With r²SCAN, we obtain for Ba$_2$Zn$_{15}$Ga$_2$ (R-3m, rhombohedral) a resistivity–mean free path product along the worst axis of 34.1 ×10⁻¹⁶ Ω m². With r²SCAN, we obtain for Mg$_2$Au$_4$ZnGe (R-3m, rhombohedral) a resistivity–mean free path product along the worst axis of 14.3 ×10⁻¹⁶ Ω m².